Simulation summary

With HSE, we obtain for Cs6AgAuO2 (space group P-6m2) (remark: doubtful: it includes the strain energy of another functional's geometry) a mixing enthalpy with respect to P63/mmc Cs3AuO and P63/mmc Cs3AgO of 1.786 meV per atom.